Simulation summary

| compound | symmetry | system | method | total EPC strength |
|---|---|---|---|---|
| CaMg8 | I4/mmm | - | linear response in r²SCAN | 0.28 |
| Sr2Cu6P5 | I4/mmm | - | linear response in r²SCAN | 0.39 |
| LuPt2B | P6_222 | - | linear response in r²SCAN | 0.17 |
| BaAg4Ge2 | R-3m | spin-orbit: if heavy | linear response in r²SCAN | 1.18 |